ordered Ta0.5Nb0.5O2 (space group Pmmm), +1% uniaxial strain along [010] | r²SCAN | mean atomic volume 11.9 Å3/atom